- single Zr atom on freestanding GaS monolayer with one S vacancy in the top S layer, at its most stable site: r²SCAN+rVV10 (remark: a lower state that displaces an atom of the sheet isn't counted) vertical displacement from the sheet midplane, upward positive 0.15 Å, Bader charge of Zr 1.29 e, Hirshfeld magnetic moment of Zr 0.00 μB, total magnetisation 0.0 μB, minimum Zr–Ga distance 2.59 Å, minimum Zr–S distance 2.73 Å